First-principles data

According to PET-OMat-S (machine-learned potential), tetragonal Pb<sub>5</sub>Sn<sub>3</sub> (P4/mmm) has a bulk modulus of 38 GPa. According to GGA-PBEsol, MgHf2B6 (P6/mmm) (on the lattice of MgTi2B6) has a bulk modulus of 336 GPa. According to SevenNet-l3i5 (machine-learned potential), VCoSi (R-3m) has a bulk modulus of 189 GPa. According to SevenNet-l3i5 (machine-learned potential), orthorhombic Ta<sub>5</sub>WRu<sub>6</sub> (Immm) has a bulk modulus of 252 GPa. At the PET-MAD-S 1.6 (machine-learned potential) level, tetragonal SrAu<sub>4</sub>In<sub>2</sub> (I4/mmm) shows a bulk modulus of 74 GPa. At the r²SCAN level, tetragonal Sc<sub>2</sub>CoPb (P4/mmm) (remark: doubtful: it relaxed to a cell whose proportions differ from the given one's by over 8%) shows a bulk modulus of 81 GPa. At the MACE-MPA-0 (machine-learned potential) level, rhombohedral Cd<sub>3</sub>MgS<sub>2</sub>Se<sub>2</sub> (R-3m) shows a bulk modulus of 65 GPa. At the GGA-PBEsol level, orthorhombic Sr<sub>2</sub>Cu<sub>2</sub>GaGe<sub>3</sub> (Amm2) shows a bulk modulus of 68 GPa.